r2SCAN+rVV10//rev-vdW-DF2 gives the surface reaction CH₃CH₂CH₂CH₃* → CH₃CH₂CH₂CH₂* + H* over η2-CuAl(001) (Al/Cu termination, b < c < a setting) (remark: not checked against measurements) a reaction energy (each species adsorbed separately) of 0.05 eV.
optB88-vdW//rev-vdW-DF2 predicts that AlBr₂Cl* → AlBr₂* + Cl* over the clean Al-terminated D023-ZrAl₃(110) surface (remark: this method puts whole depositions too far uphill) has a reaction energy (each species adsorbed separately) of -0.04 eV.
RPBE//r2SCAN+rVV10 predicts that the reaction O-W(NtBu)2(NMe2)* + NH2 → O-W(NtBu)2(NMeCH2)* + NH3 (hydrogen abstraction by a radical; following O-H* + W(NtBu)2(NMe2)2 → O-W(NtBu)2(NMe2)* + HNMe2; the grafted W is bonded to one O of the surface) on low-cristobalite SiO₂(101) carrying 4.9 single (Q³) SiOH groups per 100 Å² (simulation box cross-sectional area: 1.63 nm2) (remark: not checked against measurements) has a reaction energy (from the separated reactants to the separated products) of -0.92 eV, a reaction energy (from the separated reactants to the adsorbed products, before desorption) of -0.79 eV and a desorption energy of the gaseous product of -0.13 eV.
optB88-vdW//rev-vdW-DF2 gives CH₃OH* → CH₃* + OH* on CO-precovered Ir(111) (7.8 CO/nm²) (slab area 1.03 × 10⁻¹⁴ cm² per cell) (remark: not checked against measurements; the layer rearranges into a higher form than its reference, and a lower one may exist) a reaction energy (each species adsorbed separately) of 0.36 eV.